{"compound": "AlIn4N5", "space_group": "Cm", "system": "neutral vacancy on the indium sublattice (site 2 of 4), 30-atom cell, chemical potentials of the pure elements", "method": "r2SCAN+D3(BJ)-ATM", "formation energy [eV]": 6.50}
{"compound": "Rh2Mo", "space_group": "Cmcm", "system": "neutral molybdenum antisite on the rhodium site (next to 4 Mo and 8 Rh), Rh-rich limit, 36-atom supercell", "method": "PBEsol", "formation energy [eV]": 1.21}
{"compound": "Sn4PbTe5", "space_group": "C2/m", "system": "neutral lead interstitial, 30-atom cell, chemical potentials of the pure elements", "method": "PBEsol", "formation energy [eV]": 1.98}
{"compound": "HfNi2B2", "space_group": "I4/mmm", "system": "neutral B-on-Ni antisite, 25-atom cell, from the pure elements", "method": "HSE06", "remark": "doubtful: it includes the strain energy of another functional's geometry", "formation energy [eV]": 1.09}
{"compound": "Mo5WTa", "space_group": "I4mm", "system": "neutral vacancy on the molybdenum sublattice (site 4 of 5), 35-atom cell, chemical potentials of the pure elements", "method": "SG4", "remark": "doubtful: it includes the strain energy of another functional's geometry", "formation energy [eV]": 4.13}
{"compound": "Ni2RhTa", "space_group": "Amm2", "system": "neutral interstitial carbon, 32-atom cell, chemical potentials of the pure elements", "method": "r2SCAN+rVV10", "formation energy [eV]": 1.59}
{"compound": "TaW3Se5Te3", "space_group": "P3m1", "system": "neutral Se interstitial, 48-atom cell, from the pure elements", "method": "rev-vdW-DF2", "remark": "doubtful: it includes the strain energy of another functional's geometry", "formation energy [eV]": 2.80}
{"compound": "WNb2TaSe8", "space_group": "Pmm2", "system": "neutral selenium antisite on the tantalum site, 48-atom cell, chemical potentials of the pure elements", "method": "PET-OMAD-S (machine-learned potential)", "remark": "doubtful: it includes the strain energy of another functional's geometry", "formation energy [eV]": 3.48}